| formula | space group | case | theory | volume [Å³/atom] |
|---|---|---|---|---|
| Sn₃SiO₈ | Cmmm, no. 65 | - | MACE-MPA-0+D3(BJ) (machine-learned potential) | 11.1 |
| TiNbRu2 | Fm-3m | - | optB88-vdW | 15.3 |
| ZrAlB₄ | Pmmm, no. 47 | under biaxial strain of -1% in the (001) plane | PET-MAD-S 1.6 (machine-learned potential) | 9.5 |
| Si₂GeO₆ | C2, no. 5 | under biaxial strain of +2.25% in the (001) plane | rigid-ion Morse (force field) | 14.3 |